{"compound": "orthorhombic O3ScY", "space_group": "Ibca, #73", "system": "conduction electrons", "method": "r²SCAN with spin–orbit coupling", "absolute Seebeck coefficient S(T = 300 K) at doping level N = 1e+18 cm⁻³ [uV/K]": -474, "absolute Seebeck coefficient S(T = 300 K) at doping level N = 1e+19 cm⁻³ [uV/K]": -280, "absolute Seebeck coefficient S(T = 300 K) at doping level N = 1e+20 cm⁻³ [uV/K]": -113, "absolute Seebeck coefficient S(T = 300 K) at doping level N = 1e+21 cm⁻³ [uV/K]": -40}